K5Te [Pmmn] by DFT-r2SCAN (remark: the magnetic order is undecided) → net moment 0.07 μB per atom
HgP₄ (mercury phosphide) [R3̄m] by HSE06+D3 → net moment 0.00 μB per atom
TiTaB2 [I41md] by DFT-r2SCAN → net moment 0.00 μB per atom
KNa₅O₈P₂ [P2₁] by DFT-r2SCAN → net moment 0.00 μB per atom